DFT results

Task: estimate the r²SCAN result for La2Ni2Ir (space group C2/m).
Answer: mean atomic volume 20.7 Å³/atom

Task: estimate the r2SCAN+rVV10 result for CsGaSe3 (space group P2_1/c).
Answer: ρ 4.61 g cm⁻³, E_compound − E_competing phases 5 meV atom⁻¹ and cohesive energy 3.32 eV per atom

Q: What does r2SCAN+U give for CoVO4 (space group Imma)?
A: The net spin moment is 0.00 μB per atom.

Task: estimate the r²SCAN result for Sr2Am2O5 (space group Cmcm).
Answer: ρ 8.29 g cm⁻³, E_compound − E_competing phases 65 meV atom⁻¹ and cohesive energy 5.53 eV per atom

Q: What does r²SCAN give for the (011) surface of Ni3Al2Si3 (space group Pmmn) (no spin)?
A: The work function is 4.70 eV.

Q: What does r²SCAN give for the (310) surface of Cs2MgGe (space group Cmcm)?
A: The surface energy σ is 0.33 J/m2.

Task: estimate the r2SCAN+U+rVV10 result for PbTi2Si2O(PO4)6 (space group R-3).
Answer: ρ 3.07 g cm⁻³ and E_compound − E_competing phases 32 meV atom⁻¹

Q: What does HSE give for K2PtC2 (space group P-3m1)?
A: The calculated minimum direct energy gap is 1.66 eV and the calculated SOC-corrected band gap is 1.32 eV.